compound & space group & system & functional & result \\
\hline
ScCa15Sr8Sb16 & Cm & - & hybrid DFT (HSE06) & total magnetic moment per atom 0.03 μB per atom \\
InPdY & P-62m & spin polarization neglected & DFT (r2SCAN) & cell volume per atom 21.8 Å³ per atom \\